Calculated properties

compound; space group; system; theory; remark; result; experiment
hcp Cu; P63/mmc; -; RPBE; -; "N(E) within ~0.2 eV of EF 0.338 states/eV per atom; mean Fermi velocity ⟨vF⟩ 9.563 10⁵ m/s"; -
ScTaP2; P63/mmc; -; PBE; -; N(E) within ~0.2 eV of EF 0.129 states/eV per atom; -
orthorhombic Cd3Se2SnTe2; Pmmm; same cell size and shape as Pb3SnSe2Te2; PBEsol; -; N(E) within ~0.2 eV of EF 0.198 states/eV per atom; -
orthorhombic Si2TiZr; Pmmm; -; LAK; -; "N(E) within ~0.2 eV of EF 0.454 states/eV per atom; mean Fermi velocity ⟨vF⟩ 4.907 10⁵ m/s"; -
Pt3PdSi4; Pm; +2.4% shear strain between [001] and [100]; WC; -; N(E) within ~0.2 eV of EF 0.233 states/eV per atom; -
TaW2N3; P-6m2; -; LDA; -; N(E) within ~0.2 eV of EF 0.405 states/eV per atom; -
MoVS3Te; -; sheet, -1.2% biaxial strain in its plane; PBEsol; -; "N(E) within ~0.2 eV of EF 0.729 states/eV per atom; max. atomic spin moment ms 0.000 μ_B; E(ε) − E(0) 2.948 meV per atom; mean normal membrane stress (tension positive) -1.185 N/m"; -
cubic CuS; F-43m; -; LDA; -; "N(E) within ~0.2 eV of EF 0.753 states/eV per atom; mean Fermi velocity ⟨vF⟩ 5.329 10⁵ m/s; relative total energy (P63/mmc phase taken as zero) 14.98 meV per atom"; -
trigonal Ag2Co3Ru; P3m1; -; PBE; -; "N(E) within ~0.2 eV of EF 0.965 states/eV per atom; spin polarisation in the vicinity of the Fermi level -32.87 %; max. atomic spin moment ms 1.726 μ_B"; -
Zr2AgIn; P4mm; -; LDA; -; "N(E) within ~0.2 eV of EF 0.836 states/eV per atom; mean Fermi velocity ⟨vF⟩ 3.436 10⁵ m/s"; -
orthorhombic N3Nb2Ta; Immm; 2 GPa; r2SCAN; -; N(E) within ~0.2 eV of EF 0.440 states/eV per atom; -
orthorhombic SSeTi2; Imm2; (100) in-plane biaxial strain of -1.5%; PBE; doubtful; N(E) within ~0.2 eV of EF 0.205 states/eV per atom; -
B2 MnPd; Pm-3m; -; PBEsol; not the ground state; "N(E) within ~0.2 eV of EF 0.554 states/eV per atom; mean Fermi velocity ⟨vF⟩ 6.023 10⁵ m/s; spin polarisation in the vicinity of the Fermi level -41.02 %; max. atomic spin moment ms 3.903 μ_B"; MnPd (CuAuI type, P4/mmm): ordered moment 4.4 μB (for Mn, 298 K, neutron diffraction)
fcc Al; -; (001) in-plane biaxial strain of +2%, no out-of-plane cell relaxation; WC; -; "N(E) within ~0.2 eV of EF 0.396 states/eV per atom; mean Fermi velocity ⟨vF⟩ 15.02 10⁵ m/s"; -
Ni4GeSi3; R3; +2.4% uniaxial strain along [1-100]; LDA; -; "N(E) within ~0.2 eV of EF 0.335 states/eV per atom; E(ε) − E(0) 2.789 meV per atom; stress along the uniaxial loading direction (positive for tension) 3.245 GPa"; -
trigonal PtSeTe; P3m1; -; r2SCAN; -; "N(E) within ~0.2 eV of EF 0.295 states/eV per atom; mean Fermi velocity ⟨vF⟩ 5.444 10⁵ m/s"; -